First-principles data

Compound  Symmetry  System  Theory  Remark  Result
Ta_4/TiC(100) (clean surface)  -  most stable flat-lying geometry  r2SCAN+rVV10  -  shortest Ta-Ta bond length in the cluster 2.58 Å; minimum distance to surface C atoms 1.99 Å; q_B(cluster) 1.39 e; net Hirshfeld spin moment of the cluster 0.0 μB; cluster/support interaction energy with the isolated cluster kept at its adsorbed geometry (positive for attraction) 13.47 eV
amorphous Si3N4 with surface densities of 4.3 NH2 and 4.3 NH per nm²  -  reaction [CHO2]* + Ru(EtCp)2 → EtCp* + [CHO2]Ru(EtCp) (Ru(EtCp)2 = bis(ethylcyclopentadienyl)ruthenium) at a full inhibitor layer of HCOOH (bound by HCOOH + NH2* → CHO2* + NH3; 4.3 per nm²), less one molecule per cell,, 1.16 nm² supercell, gas pressure 10 Pa  transition-state theory on HSE06-D3(BJ)//r2SCAN+rVV10  not checked against measurements; a higher saddle may lie on the way; crowded by its periodic images; from a constrained structure, not a true saddle; its edge-sharing tetrahedra may be unusually reactive; one patch of a glass that a learned potential made; the slab has a lower form; with estimated vibrations  lg(r_net / s⁻¹) per site, competing pathways excluded, T = 150 °C -41.2; lg(r_net / s⁻¹) per site, competing pathways excluded, T = 250 °C -33.6; lg(r_net / s⁻¹) per site, competing pathways excluded, T = 350 °C -28.4
V8O  P4_2/mnm  -  optB88-vdW//rev-vdW-DF2  not checked against measurements; open d shells are described poorly without a U  harmonic formation free energy at 200 °C relative to solid V and gaseous O2 at 1 bar -0.452 eV atom⁻¹; harmonic formation free energy at 300 °C relative to solid V and gaseous O2 at 1 bar -0.435 eV atom⁻¹; harmonic formation free energy at 400 °C relative to solid V and gaseous O2 at 1 bar -0.418 eV atom⁻¹
rhombohedral aluminum trifluoride  -  Cl at the F position  DD-RSH-CAM  -  d_min(Cl–F), q = +4 1.52 Å; magnitude of the Cl displacement from its lattice site for defect charge +4 1.52 Å; d_min(Cl–F), q = +2 1.62 Å; magnitude of the Cl displacement from its lattice site for defect charge +2 1.49 Å; d_min(Cl–Al), q = +1 2.36 Å; magnitude of the Cl displacement from its lattice site for defect charge +1 0.88 Å
gas-phase ion-pair formation e⁻ + GeMe2(SiH3) → GeMe2⁺ + SiH3⁻ + e⁻  -  -  r2SCAN-D4//ωB97X-D3(BJ)  not checked against measurements  thermodynamic threshold energy at 0 K 8.45 eV
the gas-phase reaction TiCl3(acac) → TiCl2(acac) + Cl  -  acac: acetylacetonato  PBE0-D3(BJ)  -  reactant Ti-Cl distance to the leaving group 2.225 Å; sum of Wiberg-Mayer bond orders to the leaving ligand 0.96; relaxed force constant of the bond that breaks 205 N/m; Bader charge of the leaving ligand in the reactant -0.57 e; electronic dissociation energy to unrelaxed fragments 366 kJ/mol
1T-hafnium(IV) sulfide  -  Al at an interstitial site  DD-RSH-CAM  -  d_min(Al–S), q = +3 2.44 Å
180° domain wall on the (010) plane of Pca2_1 HfO2  -  +1% biaxial strain across the polar axis, wall with polar layers in register and the tetragonal pattern reversed (locally Pbca)  r2SCAN+rVV10  not checked against measurements  domain-wall energy -16.8 mJ/m²; wall-migration barrier for the entire wall advancing one step, each O staying in its own cation tetrahedron 664.1 mJ/m²; threshold field E_th for barrierless rigid DW displacement at 0 K, O ions remaining in their cation tetrahedra 46 MV/cm; change in polarization across the wall, with oxygen staying in its cation tetrahedron 101.3 μC cm⁻²; expansion normal to the domain wall -3 pm